| Compound | Symmetry | Method | Result | observed |
|---|---|---|---|---|
| GaAsO4 | C2221, #20 | r2SCAN+rVV10 | calculated density 4.12 g/cc; E_coh 4.58 eV/atom | GaAsO4 (hexagonal, P3121): density = 4.2 g/cm³ (calculated from X-ray cell) |
| Na2CdSnS4 | I-4 | r2SCAN | calculated density 3.16 g/cc; energy relative to competing phases 28 meV/atom; E_coh 3.23 eV/atom | - |
| Pb2TeS | R-3m, #166 | r2SCAN | calculated density 7.80 g/cc; energy relative to competing phases 24 meV/atom; E_coh 3.27 eV/atom | - |
| Zr2Ru | P4/mmm, #123 | r2SCAN | calculated density 8.20 g/cc; energy relative to competing phases 22 meV/atom; E_coh 6.35 eV/atom; N(EF) 0.57 per eV per atom | - |